Computed values

r2SCAN+rVV10 gives the (210) face of Pb₃Ge (P4̄m2) a vacuum work function of 3.85 eV.
r2SCAN gives the (010) face of YWO₄ (Cmmm) an E_surf of 0.91 J/m2.
r2SCAN+U predicts that thortveitite-type Mg₂As₂O₇ has a shear modulus of elasticity of 56 GPa and a Young's modulus of elasticity of 146 GPa.
r2SCAN gives Zr6FeTe2 (P-62m) (remark: the magnetic order is undecided) a site magnetic moment (max.) of 1.81 μB, a magnetization of 0.08 T and a spin polarization ratio at the Fermi energy (absolute value) of 4 %.
r2SCAN+rVV10 gives Nb₂PdSe₆ (C2/m) an elongation ratio of the Wulff shape of 1.88, a flatness of the crystal's equilibrium form of 2.39, a surface area fraction of the dominant form on the equilibrium crystal shape of 57 %, a mean specific surface energy of the Wulff polyhedron of 0.381 J/m2, a formation energy of a 5-nanometer particle of -0.723 eV/atom and an equilibrium morphology sphericity of 0.71.
r2SCAN+rVV10 gives Sc₃Se₂S (Immm) a net magnetic moment μ of 0.00 Bohr magnetons per atom.
r2SCAN predicts that YPtIn₅ (P4/mmm) has a ΔHf of -0.55 eV/atom.
r2SCAN gives Ag₇In₆ (R3̄m) a density ρ of 8.92 g/cc, a formation energy ΔEcp relative to the most competing phases of 47 meV/atom, a cohesive energy of 2.67 eV/atom and a DOS at EF of 0.33 per eV per atom.
r2SCAN+rVV10 gives InMo₃Te₃ (P6₃/m) a net magnetic moment μ of 0.00 Bohr magnetons per atom.
r2SCAN+rVV10 predicts that Sc₃In₂Se₆ (C2/m) has an elongation ratio of the Wulff shape of 1.01, a flatness of the crystal's equilibrium form of 2.86, a surface area fraction of the dominant form on the equilibrium crystal shape of 57 %, a mean specific surface energy of the Wulff polyhedron of 0.328 J/m2, a formation energy of a 5-nanometer particle of -1.373 eV/atom and an equilibrium morphology sphericity of 0.75.
the study of a defect in HSE06 (in r2SCAN+rVV10's lattice) gives Co on Mg's site in MgBeTe2 (I-42d) a HSE06 defect acceptor level above the VBM of 1.96 eV and a deepest defect level from the nearest band edge (HSE06) of 0.89 eV.
r2SCAN gives Sr₄RuO₆ (R3̄c) a mean atomic volume of 14.8 A^3/atom.
r2SCAN predicts that MoNi₅ (P6̄2m) has a mean atomic volume of 11.2 A^3/atom.
r2SCAN gives the (111) face of Cu₈Ge₃ (C2/m) an E_surf of 1.01 J/m2.
TASK predicts that MgGaAlS₄ (I4̄) has a calculated smallest vertical gap minus fundamental gap at the TASK level of 0.20 eV.
r2SCAN predicts that Rb₃(CO₃)₂ (Pnnm) has a mean atomic volume of 19.4 A^3/atom.
r2SCAN+rVV10 gives Sc₃Al₂B₂ (Cmmm) a density ρ of 3.33 g/cc, a formation energy ΔEcp relative to the most competing phases of 22 meV/atom, a cohesive energy of 5.31 eV/atom and a DOS at EF of 0.30 per eV per atom.
r2SCANh gives ZrTi₇O₁₆ (Immm) a density ρ of 4.45 g/cc and a formation energy ΔEcp relative to the most competing phases of 35 meV/atom.
r2SCAN predicts that BiInTe (Pnma) has a density ρ of 6.90 g/cc, a formation energy ΔEcp relative to the most competing phases of -7 meV/atom and a cohesive energy of 2.64 eV/atom.
r2SCAN predicts that Pd₃CuZn₄ (P4/mmm) has a net magnetic moment μ of 0.00 Bohr magnetons per atom.
r2SCAN predicts that MnInO₃ (P6₃/mmc) has a shear modulus of elasticity of 70 GPa and a Young's modulus of elasticity of 188 GPa.
r2SCAN, against HSE06's band edges gives Na on the Ca site in calcium ferrite-type CaAl₂O₄ (Pnma) an acceptor energy level EA measured from the top of the valence band of 1.26 eV and a deepest defect energy level (above the VBM or below the CBM, whichever is closer) of 1.26 eV.
RPBE predicts that Zr₂Ga₃ (Fdd2) (remark: +1.17 eV and +1.16 eV on other faces) has a RPBE-calculated ΔE_ads(H) − ΔE_ads(OH) of 0.93 eV.
the study of a defect in HSE06 (with r2SCAN's lattice and size correction) gives Rh on Zn's site in ZnMo2O7 (P21) a HSE06 donor ionization energy of 2.70 eV, a HSE06 defect acceptor level above the VBM of 4.50 eV and a deepest defect level from the nearest band edge (HSE06) of 2.37 eV.